DFT (r2SCAN) run on amorphous oxide of Ga and Zn in the atomic ratio 1:5, O vacancy holding one H (charge 0; as H on metal; the missing O was bonded to 1 Ga and 3 Zn; nearest metals Ga at 1.7 Å, Zn at 2.0 Å, Zn at 2.0 Å, Zn at 2.2 Å and Zn at 3.1 Å) (remark: not checked against measurements; a learned potential made the glass; this form is never the stable one in HSE06) finished: overall ESR hyperfine broadening from In, Ga and H nuclei (standard deviation σ) = 62.3 mT, rms width of the whole ESR spectrum from In, Ga and H hyperfine coupling with the dominant nucleus omitted = 1.6 mT, PR_spin (fraction of cell, ≈150 atoms) = 0.052
HSE06 on r2SCAN geometries run on added Ru atom in a-SiCN:H (H content 39 at.%), net charge +1, Fermi energy at midgap, cell average over ground-state sites (remark: not checked against measurements; the glass is a bond-switching model; the glass settled further in some cells) finished: E_sol (ref. free Ru atom) = -2.66 eV
ωB97X-D3(BJ) run on gas-phase reaction Zr(N(CH3)2)4 + cyclo[NHSiH2NHSiH2] → Zr(NHSiH2NHSiH2N(CH3)2)(N(CH3)2)3, second reactant: a molecular model of a silazane ring of two Si; surface modeled: silicon nitride (remark: the new group bends back onto the metal, which a surface may not allow) finished: Hirshfeld charge of the zirconium atom in the product = 0.65 e, Hirshfeld partial charge on Si at the reaction center of the product = 0.40 e
DFT (r2SCAN) run on Mn at the fcc Cu Σ27(115)[1-10] symmetric tilt grain boundary, solute at its minimum-energy site, area per solute 1.00 nm² finished: minimum Mn-Cu distance from the solute = 2.55 Å, Bader charge of the Mn solute = 0.75 e, Hirshfeld magnetic moment on the Mn solute atom = 4.05 μ_B, V_Vor(Mn solute) = 13.1 Å³
DFT (PBEsol) run on Al vacancy on Au-terminated fluorite AuAl2(100), unreconstructed, termination with the lowest surface energy (remark: not checked against measurements; its lowest form is 2 × Al vacancy plus Al adatom; a lower form of the defect may exist; this ideal face wouldn't be stable in equilibrium) finished: effective formation energy, measured from the perfectly stoichiometric bulk crystal at 300 °C = 0.37 eV
DFT (r2SCAN) run on substitutional silicon (Si_Ga) with additional hydrogen near the a-Al2O3/a-InGaZnO4 heterointerface, z = 2.1 Å into amorphous InGaZnO4, with z = 0 at interface 1 (remark: one site in one model; this method missed its lab check) finished: O-H bond length, charge state +2 = 0.987 Å, harmonic wavenumber of the O-H stretching vibration for charge state +2 = 3289 1/cm, anharmonic O–H stretching frequency, charge state +2 = 2973 1/cm, harmonic O-D stretching-mode wavenumber in the +2 charge state = 2395 1/cm, anharmonic O-deuterium stretching vibrational frequency in the +2 charge state = 2229 1/cm
hybrid DFT (HSE06) run on baddeleyite-type hafnium oxide, nearest-neighbor C_O–C_O pair, ground-state configuration in each charge state (remark: not checked against measurements) finished: ΔEf (q = 0) at a hydrostatic volume change ΔV/V0 = -1.5% = 147 meV, ΔEf (q = 0) at a hydrostatic volume change ΔV/V0 = +1.5% = -161 meV, change in defect formation energy at -2% biaxial strain in the (001) plane for charge state 0 = 50 meV, change in defect formation energy at +2% biaxial strain in the (001) plane for charge state 0 = -115 meV, change in defect formation energy at -1% strain under uniaxial stress along [100], charge state 0 = -25 meV, change in defect formation energy at +1% strain under uniaxial stress along [100], charge state 0 = 22 meV
hybrid DFT (HSE06) run on regular Hf atom (as a self-trapping site) near the interface of amorphous HfO2 on amorphous SiO2, z = 1.7 Å into a-HfO2 (z = 0 at interface 1), bonding neighbors: 6 O (remark: one site in one model; the glass itself may hold the carrier; this method missed its lab check; includes rebonding) finished: vertical transition level relative to the a-HfO2 valence band maximum, q = -2 → -1 = 4.24 eV, lattice relaxation energy following the vertical -2 → -1 transition = 1.25 eV, ΔQ (-1/-2) = 14.4 amu^½ Å
DD-r2SCAN run on IGZO (InGaZnO4) (space group P2/m, no. 10), point defect Ag_Ga, cation-ordered cell, M = 1 μB at charge +1, M = 0 μB at charge 0 finished: (0/+1) level relative to the valence band maximum = 0.88 eV, (0/+1) level's depth below the conduction band minimum = 3.20 eV
HSE06 on r2SCAN geometries run on amorphous Zn2SiO4 with one added Ru atom, net charge -1, Fermi energy at midgap, cell average over ground-state sites (remark: not checked against measurements; a learned potential made the glass; charge or spin leaves the guest in some cells; an electronic state is unsure) finished: E_sol (ref. free Ru atom) = -0.29 eV
rev-vdW-DF2 run on bare Ru(0001) surface, band of the antisymmetric C-H stretch of CH3 bonded to O (2 modes per cell) at the reacting site before the step OMe* + H* → MeOH (earlier: MeOH dissociates at a bond to H), cell area 1.0 nm² (remark: not checked against measurements) finished: per-cell infrared absorption intensity for light polarized normal to the surface = 0.1 km/mol
ωB97M-V//r2SCAN+rVV10 run on (010) surface of fluorinated β-Ga2O3, 11.6 F atoms/nm², ligand transfer F* + AlCl2(CH3) → Cl* + AlFCl(CH3), which hands Cl to a top Ga atom (originally bonded to 3 F and 2 O), 1.37 nm² surface cell (remark: r2SCAN+rVV10 missed its lab check on barriers; a higher saddle may lie on the way; a lower path may exist; the surface is metastable, as it has a lower form) finished: activation energy from the adsorbed state = 0.75 eV, saddle-point energy relative to the separated reactants = -1.80 eV, barrier for the reverse step, starting from the adsorbed products = 0.74 eV, effective barrier including desorption, defined as the largest rise from any state to a later state = 1.92 eV